[DD-r2SCAN] 4H-silicon carbide (P6_3mc, #186), Mg(Si) defect, Si_k site, net magnetic moment 1 μB when the charge is -1 and 0 μB when it is -2: (-/2-) level relative to the valence band maximum = 1.31 eV, (-/2-) level's depth below the conduction band minimum = 2.19 eV
[DD-r2SCAN] monoclinic HfO2 (P21/c), interstitial Mo, in its lowest form at each charge (remark: the spin is unsure; not checked against measurements): (+/0) level relative to the valence band maximum = 5.00 eV, pressure coefficient of ε(+1/0) − EV = 2 meV/GPa, ∂(E_CBM − ε(+1/0))/∂P = 6 meV/GPa